According to DFT-PBEsol, Cs2Sr2PBi (P4mm) (+3% biaxial strain in the (100) plane, other dimensions held) has a lowest optical phonon at the zone centre (negative if imaginary) of 17.80 cm⁻¹.

According to PET-OMAD-S (machine-learned potential), Zn2Be2Se3Te (R3m) has a lowest optical phonon at the zone centre (negative if imaginary) of 37.12 cm⁻¹.

According to PBEsol+D4, CuSrO2 (P4/mmm) (on the lattice of CaCuO2) has a lowest optical phonon at the zone centre (negative if imaginary) of 157.9 cm⁻¹.

At the DFT-r2SCAN level, BiAgCs2Cl6 double perovskite (-2.4% biaxial strain in the (001) plane, other dimensions held) shows a lowest optical phonon at the zone centre (negative if imaginary) of -28.31 cm⁻¹, a mean electronic relative permittivity of 3.952, a long-wavelength refractive index (mean over directions) of 1.988 and a birefringence (extraordinary less ordinary index) of -0.030.

According to DFT-r2SCAN, Bi4Ga4CdTe (R3m) has a lowest optical phonon at the zone centre (negative if imaginary) of 22.43 cm⁻¹.

At the PET-OMat-S (machine-learned potential) level, MnEuSbF (Pmmn) (remark: doubtful: it relaxed to a cell whose proportions differ from the given one's by over 8%) shows a lowest optical phonon at the zone centre (negative if imaginary) of 55.39 cm⁻¹.

At the DFT-HSE06 level, Sc4Se5S (Pm) shows a lowest optical phonon at the zone centre (negative if imaginary) of 63.39 cm⁻¹.

At the BEEF-vdW level, KSbTe2 (P4mm) shows a lowest optical phonon at the zone centre (negative if imaginary) of -109.0 cm⁻¹.

According to DFT (LDA), CdHg4S3Te2 (R3m) has a lowest optical phonon at the zone centre (negative if imaginary) of 16.57 cm⁻¹.

At the MACE-MPA-0 (machine-learned potential) level, ZrHfB4 (Immm) shows a lowest optical phonon at the zone centre (negative if imaginary) of 177.1 cm⁻¹.

According to HSE06+D3(BJ), GaIn3Se3S (R3m) (+4.5% shear strain between [1-100] and [0001]) has a lowest optical phonon at the zone centre (negative if imaginary) of 11.74 cm⁻¹.

According to r2SCAN+D3(BJ), PtSnZr2Se8 (P3m1) (+3% biaxial strain in the (0001) plane, other dimensions held) has a lowest optical phonon at the zone centre (negative if imaginary) of 13.94 cm⁻¹.

According to PET-OMAD-S (machine-learned potential), Ag2CuSiTe4 (I-42m) has a lowest optical phonon at the zone centre (negative if imaginary) of 41.31 cm⁻¹.

According to PET-OMAD-S (machine-learned potential), Ga4SrBaS4Se4 (C222) (at 4 GPa) has a lowest optical phonon at the zone centre (negative if imaginary) of 25.82 cm⁻¹.

At the DFT-PBEsol level, ZnMg3O4 (Pmmm) (at 8 GPa) shows a lowest optical phonon at the zone centre (negative if imaginary) of 168.0 cm⁻¹, a mean lattice thermal conductivity at 300 K of 26.54 W/(m K) and a mean lattice thermal conductivity at 300 K with a single isotope of each element of 27.84 W/(m K).

According to DFT-r2SCAN, Ga2AlLa3Ba3Si3 (C2) has a lowest optical phonon at the zone centre (negative if imaginary) of 58.64 cm⁻¹.